First-principles data

Compound, Symmetry, System, Method, Remark, Result, experimental value
C2TaTi, "P4/mmm, tetragonal", -, GGA-PBE, -, elastic tensor component C13 124.0 GPa; elastic tensor component C33 629.1 GPa; elastic tensor component C44 187.5 GPa; Poisson's ratio (Voigt–Reuss–Hill average) 0.207; polycrystalline longitudinal elastic wave velocity vl 7.684 km/s; shear sound speed (polycrystalline) 4.672 km/s, -
F3N3Re2, "C2, monoclinic", -, PET-MAD-S 1.6 (machine-learned potential), -, formation energy -1.0 eV per atom, -
ScInGa2O6, R3, at 3 GPa, GGA-PBEsol, -, a-axis lattice constant 5.200 Å; lattice parameter c 13.67 Å; ρ_calc 6.150 g/cm^3; average nearest-neighbor distance 1.962 Å; shortest O nearest-neighbour distance 1.931 Å; longest O–X distance (X = first-shell neighbor) 2.246 Å, -
Mo3Se8W, "Pmm2, orthorhombic", +1.5% [100] uniaxial strain, rev-vdW-DF2, -, total energy per atom referenced to zero strain 2.215 meV atom⁻¹; uniaxial stress (tension positive) 2.371 GPa, -
Sb2Te3, R-3m, +1% biaxial strain in the (0001) plane, PBE+D3(BJ), -, lattice strain Δd/d0 of the (0001) planes -1.067 %, -
MoRu, P-6m2, -0.8% biaxial strain in the (0001) plane, GGA-PBEsol, without LO-TO splitting, ω_max(Γ) 163 cm-1, -
HfC, P63mc, -, r²SCAN, -, ρ_calc 10.16 g/cm^3; average nearest-neighbor distance 2.152 Å; a-axis lattice constant 3.640 Å; lattice parameter c 10.85 Å; avg. NN distance at the Hf site (4 neighbors) 2.170 Å, "HfC (fcc, Fm-3m): density 12.76 g/cm³"
AlGa2N4Sc, "P-42m, tetragonal", -, GGA-PBEsol, -, a-axis lattice constant 4.579 Å; lattice parameter c 4.516 Å; ρ_calc 4.689 g/cm^3; average nearest-neighbor distance 1.942 Å; shortest N nearest-neighbour distance 1.909 Å; longest N–X distance (X = first-shell neighbor) 2.055 Å, -
CoGeNiSi, "P21, monoclinic", "(100) biaxial strain, ε∥ = -1.5%, ε⊥ = 0", PW91, -, calculated bandgap 0.0 eV, -
Mg2O2PSc, "I4/mmm, tetragonal", under an applied pressure of 4 GPa, GGA-PBE, -, "near-Fermi-level density of states (DOS, window half-width ≈ 0.2 eV) 0.018 states/eV per atom", -
Cl3I3PbTi, -, free-standing 2D crystal, r2SCAN+rVV10, -, calculated Eg (direct) 1.550 eV, -
MgZnO2, Pmc21, +1% uniaxial strain along [100], PET-MAD-S 1.6 (machine-learned potential), -, minimum optical phonon frequency ω_min at the Γ point (imaginary modes negative) 100.6 cm-1, -
AsGa3NP, "P3m1, trigonal", -, PET-MAD-S 1.6 (machine-learned potential), -, formation energy -0.3 eV per atom, -
InS, P63/mmc, -, PBE+D3(BJ), -, bulk elastic modulus 31 GPa, -
dhcp Cu, -, -, DFT-LDA, -, a-axis lattice constant 2.489 Å; lattice parameter c 8.121 Å; ρ_calc 9.686 g/cm^3; average nearest-neighbor distance 2.487 Å; shortest Cu nearest-neighbour distance 2.487 Å; longest Cu–X distance (X = first-shell neighbor) 2.489 Å, "Cu (fcc, Fm-3m): density 8.9 g/cm³"
Ni2TiW, "P4/mmm, tetragonal", -, PET-OMat-S (machine-learned potential), -, elastic tensor component C44 101.6 GPa; Poisson's ratio (Voigt–Reuss–Hill average) 0.337; polycrystalline longitudinal elastic wave velocity vl 5.113 km/s; shear sound speed (polycrystalline) 2.536 km/s; Debye temperature from elastic constants 357.6 K, -
CoNiSi4, "R-3m, rhombohedral", ε_biax = -1.6% in the (11-20) plane, PET-OMAD-S (machine-learned potential), -, atomic volume 12 Å³/atom, -
CdSeSnTe, "P4/mmm, tetragonal", at the lattice parameters of SnGeSeTe, GGA-PBEsol, without LO-TO splitting, ω_max(Γ) 135 cm-1, -
Al4As2PSb, "Pm, monoclinic", +1.5% [001] uniaxial strain, HSE06@PBE, -, calculated bandgap 1.2 eV, -
HfN2Nb, "Imma, orthorhombic", under an applied pressure of 10 GPa, r²SCAN, -, atomic volume 11 Å³/atom, -
N5Ta4V, "P-6m2, hexagonal", ε_biax = +0.8% in the (0001) plane, r²SCAN, -, lattice strain Δd/d0 of the (0001) planes -0.263 %, -
LiO4ScZn2, "P4/mmm, tetragonal", -, GGA-PBE, -, ρ_calc 4.555 g/cm^3; average nearest-neighbor distance 2.083 Å; a-axis lattice constant 3.873 Å; lattice parameter c 5.993 Å; avg. NN distance at the Zn site (4 neighbors) 1.960 Å, -
O2PbSeZr, "P4/mmm, tetragonal", under an applied pressure of 5 GPa, GGA-PBE, -, atomic volume 18 Å³/atom, -
CoCrO4Pt2, "C2/m, monoclinic", ε_biax = -1.5% in the (001) plane, GGA-PBEsol, -, longest O–X distance (X = first-shell neighbor) 1.979 Å; lattice strain Δd/d0 of the (001) planes 1.777 %, -